Calculated properties

CaRh3GaGe (P-6m2) was studied in HSE, where its elastic stiffness constant C44 equals 86.24 GPa, its Hill-averaged Poisson ratio equals 0.269, its polycrystalline longitudinal sound velocity equals 5.610 km s⁻¹, its transverse elastic wave velocity in the polycrystal equals 3.153 km s⁻¹ and its Debye characteristic temperature from elastic data equals 405.7 K.
Within PET-OMAD-S (machine-learned potential), RbMgAsCl6 (P312) is found to have an elastic stiffness constant C44 of 6.94 GPa, a Hill-averaged Poisson ratio of 0.308, a polycrystalline longitudinal sound velocity of 3.314 km s⁻¹, a transverse elastic wave velocity in the polycrystal of 1.745 km s⁻¹ and a Debye characteristic temperature from elastic data of 188.2 K.
Within PET-MAD-S 1.6 (machine-learned potential), Ga2Al5P4As3 (R3m) is found to have an elastic stiffness constant C44 of 39.32 GPa, a Hill-averaged Poisson ratio of 0.250, an empirically predicted hardness H_V of 6.693 GPa, a polycrystalline longitudinal sound velocity of 6.212 km s⁻¹, a transverse elastic wave velocity in the polycrystal of 3.588 km s⁻¹ and a Debye characteristic temperature from elastic data of 426.7 K.
Sn3Ge2Si (I-4m2) was studied in SevenNet-0 (machine-learned potential), where its elastic stiffness constant C44 equals 16.01 GPa, its Hill-averaged Poisson ratio equals 0.358, its empirically predicted hardness H_V equals 2.370 GPa, its polycrystalline longitudinal sound velocity equals 3.755 km s⁻¹, its transverse elastic wave velocity in the polycrystal equals 1.766 km s⁻¹ and its Debye characteristic temperature from elastic data equals 192.4 K.
Within GGA-PBEsol, TaSiBi (P4/nmm) is found to have an elastic stiffness constant C44 of 98.34 GPa, a Hill-averaged Poisson ratio of 0.236, a polycrystalline longitudinal sound velocity of 4.438 km s⁻¹, a transverse elastic wave velocity in the polycrystal of 2.609 km s⁻¹ and a Debye characteristic temperature from elastic data of 321.7 K.
Within GGA-PBEsol, Ni2P (Fm-3m) is found to have an elastic stiffness constant C44 of 86.95 GPa, a Hill-averaged Poisson ratio of 0.358, a polycrystalline longitudinal sound velocity of 6.423 km s⁻¹, a transverse elastic wave velocity in the polycrystal of 3.022 km s⁻¹ and a Debye characteristic temperature from elastic data of 446.9 K.
Sc4AlN5 (I4/m) was studied in PET-OMat-S (machine-learned potential), where its elastic stiffness constant C44 equals 164.7 GPa, its Hill-averaged Poisson ratio equals 0.207, its polycrystalline longitudinal sound velocity equals 9.734 km s⁻¹, its transverse elastic wave velocity in the polycrystal equals 5.918 km s⁻¹ and its Debye characteristic temperature from elastic data equals 875.2 K.
Sn7S5Se2 (R-3m) was studied in GGA-PBEsol, where its elastic stiffness constant C44 equals 51.81 GPa, its Hill-averaged Poisson ratio equals 0.273, its polycrystalline longitudinal sound velocity equals 4.267 km s⁻¹, its transverse elastic wave velocity in the polycrystal equals 2.384 km s⁻¹ and its Debye characteristic temperature from elastic data equals 272.5 K.
Hg5S3SeTe (R3m) was studied in Stillinger-Weber (force field), where its elastic stiffness constant C44 equals 18.15 GPa, its Hill-averaged Poisson ratio equals 0.351, its polycrystalline longitudinal sound velocity equals 3.221 km s⁻¹, its transverse elastic wave velocity in the polycrystal equals 1.542 km s⁻¹ and its Debye characteristic temperature from elastic data equals 171.7 K.
Within GGA-PBEsol, ZrAuAl (F-43m) is found to have an elastic stiffness constant C44 of 65.68 GPa, a Hill-averaged Poisson ratio of 0.305, a polycrystalline longitudinal sound velocity of 4.894 km s⁻¹, a transverse elastic wave velocity in the polycrystal of 2.592 km s⁻¹ and a Debye characteristic temperature from elastic data of 315.8 K.
Within PET-MAD-S 1.6 (machine-learned potential), SnZnS2 (P-3m1) is found to have an elastic stiffness constant C44 of 23.89 GPa, a Hill-averaged Poisson ratio of 0.361, a polycrystalline longitudinal sound velocity of 4.482 km s⁻¹, a transverse elastic wave velocity in the polycrystal of 2.092 km s⁻¹ and a Debye characteristic temperature from elastic data of 257.2 K.
Within MACE-MPA-0 (machine-learned potential), FeScF6 (R-3) is found to have an elastic stiffness constant C44 of 43.28 GPa, a Hill-averaged Poisson ratio of 0.124, a polycrystalline longitudinal sound velocity of 5.257 km s⁻¹, a transverse elastic wave velocity in the polycrystal of 3.445 km s⁻¹ and a Debye characteristic temperature from elastic data of 452.6 K.
MnRu2As (Fm-3m) was studied in HSE, where its elastic stiffness constant C44 equals 76.83 GPa, its largest local magnetic moment (spin contribution) equals 3.992 Bohr magnetons, its Hill-averaged Poisson ratio equals 0.320, its polycrystalline longitudinal sound velocity equals 5.836 km s⁻¹, its transverse elastic wave velocity in the polycrystal equals 3.001 km s⁻¹ and its Debye characteristic temperature from elastic data equals 421.2 K.
Co2FeAl (P4/mmm) was studied in PET-OMat-S (machine-learned potential), where its elastic stiffness constant C44 equals 137.8 GPa, its Hill-averaged Poisson ratio equals 0.270, its polycrystalline longitudinal sound velocity equals 6.601 km s⁻¹, its transverse elastic wave velocity in the polycrystal equals 3.705 km s⁻¹ and its Debye characteristic temperature from elastic data equals 543.1 K.
Ag2GeSn (P4/mmm) was studied in MACE-MPA-0 (machine-learned potential), where its elastic stiffness constant C44 equals 4.34 GPa, its Hill-averaged Poisson ratio equals 0.439, its polycrystalline longitudinal sound velocity equals 2.944 km s⁻¹, its transverse elastic wave velocity in the polycrystal equals 0.970 km s⁻¹ and its Debye characteristic temperature from elastic data equals 119.8 K.
Within MACE-MPA-0 (machine-learned potential), BaSrTe2 (R3m) is found to have an elastic stiffness constant C44 of 19.97 GPa, a Hill-averaged Poisson ratio of 0.246, a polycrystalline longitudinal sound velocity of 3.392 km s⁻¹, a transverse elastic wave velocity in the polycrystal of 1.968 km s⁻¹ and a Debye characteristic temperature from elastic data of 188.0 K.
In4NP2Sb (P3m1) was studied in PET-OMat-S (machine-learned potential), where its elastic stiffness constant C44 equals 19.60 GPa, its Hill-averaged Poisson ratio equals 0.325, its empirically predicted hardness H_V equals 3.210 GPa, its polycrystalline longitudinal sound velocity equals 3.943 km s⁻¹, its transverse elastic wave velocity in the polycrystal equals 2.006 km s⁻¹ and its Debye characteristic temperature from elastic data equals 226.5 K.
Within PET-OMat-S (machine-learned potential), W3Mo3Pt2 (P-4m2) is found to have an elastic stiffness constant C44 of 157.9 GPa, a Hill-averaged Poisson ratio of 0.338, a polycrystalline longitudinal sound velocity of 4.881 km s⁻¹, a transverse elastic wave velocity in the polycrystal of 2.412 km s⁻¹ and a Debye characteristic temperature from elastic data of 321.8 K.
Within vdW-DF3-opt1, As4Se3 (R-3m) is found to have an elastic stiffness constant C44 of 41.01 GPa and a Hill-averaged Poisson ratio of 0.237.
Zr3CuAl3Ge2 (P-62m) was studied in PET-MAD-S 1.6 (machine-learned potential), where its elastic stiffness constant C44 equals 85.16 GPa, its Hill-averaged Poisson ratio equals 0.302, its polycrystalline longitudinal sound velocity equals 5.755 km s⁻¹, its transverse elastic wave velocity in the polycrystal equals 3.067 km s⁻¹ and its Debye characteristic temperature from elastic data equals 396.0 K.
Zr2VAl3 (R-3m) was studied in HSE12s (remark: doubtful), where its elastic stiffness constant C44 equals 104.4 GPa, its Hill-averaged Poisson ratio equals 0.171, its polycrystalline longitudinal sound velocity equals 7.103 km s⁻¹, its transverse elastic wave velocity in the polycrystal equals 4.474 km s⁻¹ and its Debye characteristic temperature from elastic data equals 559.4 K.
Within PET-OMat-S (machine-learned potential), AgPt2Zn (I-4m2) is found to have an elastic stiffness constant C44 of 59.64 GPa, a Hill-averaged Poisson ratio of 0.394, a polycrystalline longitudinal sound velocity of 3.759 km s⁻¹, a transverse elastic wave velocity in the polycrystal of 1.572 km s⁻¹ and a Debye characteristic temperature from elastic data of 211.2 K.
Within PET-OMAD-S (machine-learned potential), MgBeSe2 (I-42d) is found to have an elastic stiffness constant C44 of 36.68 GPa, a Hill-averaged Poisson ratio of 0.305, a polycrystalline longitudinal sound velocity of 4.985 km s⁻¹, a transverse elastic wave velocity in the polycrystal of 2.639 km s⁻¹ and a Debye characteristic temperature from elastic data of 318.2 K.
Within PET-MAD-S 1.6 (machine-learned potential), BaMgAg2Si (I-4m2) is found to have an elastic stiffness constant C44 of 26.24 GPa, a Hill-averaged Poisson ratio of 0.311, a polycrystalline longitudinal sound velocity of 3.836 km s⁻¹, a transverse elastic wave velocity in the polycrystal of 2.010 km s⁻¹ and a Debye characteristic temperature from elastic data of 233.0 K.
Within GFN1-xTB (tight binding), InGa5As5Sb (P3m1) is found to have an elastic stiffness constant C44 of 19.67 GPa, a Hill-averaged Poisson ratio of 0.314, an empirically predicted hardness H_V of 3.742 GPa, a polycrystalline longitudinal sound velocity of 4.151 km s⁻¹, a transverse elastic wave velocity in the polycrystal of 2.160 km s⁻¹ and a Debye characteristic temperature from elastic data of 246.1 K.
PdS (P42/mmc) was studied in GGA-PBEsol, where its elastic stiffness constant C44 equals 12.81 GPa, its frequency of the highest optical mode at Γ in the computed cell equals 416.2 cm-1, its Hill-averaged Poisson ratio equals 0.418, its polycrystalline longitudinal sound velocity equals 4.777 km s⁻¹, its transverse elastic wave velocity in the polycrystal equals 1.797 km s⁻¹ and its Debye characteristic temperature from elastic data equals 230.0 K.
Within PET-MAD-S 1.6+D3(BJ) (machine-learned potential), Al7As3Sb4 (R3m) is found to have an elastic stiffness constant C44 of 29.98 GPa, a Hill-averaged Poisson ratio of 0.264, an empirically predicted hardness H_V of 4.961 GPa, a polycrystalline longitudinal sound velocity of 5.014 km s⁻¹, a transverse elastic wave velocity in the polycrystal of 2.838 km s⁻¹ and a Debye characteristic temperature from elastic data of 316.4 K.
Within MACE-MPA-0 (machine-learned potential), PtNiGa (P63/mmc) is found to have an elastic stiffness constant C44 of 36.20 GPa, a Hill-averaged Poisson ratio of 0.371, a polycrystalline longitudinal sound velocity of 4.421 km s⁻¹, a transverse elastic wave velocity in the polycrystal of 2.003 km s⁻¹ and a Debye characteristic temperature from elastic data of 281.8 K.
Within GGA-PBEsol, Ir2CuGa (Fm-3m) is found to have an elastic stiffness constant C44 of 142.2 GPa, a Hill-averaged Poisson ratio of 0.333, a polycrystalline longitudinal sound velocity of 4.883 km s⁻¹, a transverse elastic wave velocity in the polycrystal of 2.442 km s⁻¹ and a Debye characteristic temperature from elastic data of 345.1 K.
Within MACE-MPA-0 (machine-learned potential), Ta2BeCo3 (R-3m) is found to have an elastic stiffness constant C44 of 57.36 GPa, a Hill-averaged Poisson ratio of 0.331, a polycrystalline longitudinal sound velocity of 5.037 km s⁻¹, a transverse elastic wave velocity in the polycrystal of 2.530 km s⁻¹ and a Debye characteristic temperature from elastic data of 366.9 K.
Within SevenNet-0 (machine-learned potential), Mn3FeRh2 (P4/mmm) is found to have an elastic stiffness constant C44 of 122.8 GPa, a Hill-averaged Poisson ratio of 0.324, a polycrystalline longitudinal sound velocity of 5.846 km s⁻¹, a transverse elastic wave velocity in the polycrystal of 2.982 km s⁻¹ and a Debye characteristic temperature from elastic data of 428.3 K.
Au2PdSn (R3m) was studied in GGA-PBEsol, where its elastic stiffness constant C44 equals -2.62 GPa, its Drude ħω_p (rms average over x, y and z) equals 6.477 eV, its ħω_p,ab equals 6.361 eV, its free-carrier plasma energy in the c direction equals 6.702 eV, its mean ρ_0 × λ over crystal directions equals 10.53 10⁻¹⁶ Ω m² and its in-plane ρ_0 × λ (⊥ c) equals 10.66 10⁻¹⁶ Ω m².